First-principles data

formula	space group	system	functional	remark	formation energy [eV]
Cu<sub>2</sub>CoSc<sub>3</sub>	Cmmm, #65	neutral Vac<sub>Sc</sub> center (14-fold site), 24-atom cell, from the pure elements	HSE	doubtful: it includes the strain energy of another functional's geometry	2.6
ordered SrGa<sub>1.5</sub>Al<sub>0.5</sub>	P-6m2, #187	neutral Vac<sub>Sr</sub> center, 24-atom cell, from the pure elements	GGA-PBEsol	-	3.3
Al<sub>3</sub>GaIn<sub>2</sub>As<sub>6</sub>	P31m, #157	neutral H<sub>i</sub> center, 36-atom cell, from the pure elements	r2SCAN+rVV10	doubtful: it includes the strain energy of another functional's geometry	2.0
ordered Mg<sub>0.5</sub>Hg<sub>0.25</sub>Zn<sub>0.25</sub>S	P3m1, #156	neutral F<sub>i</sub> center, 32-atom cell, from the pure elements	r2SCAN+rVV10	-	-2.2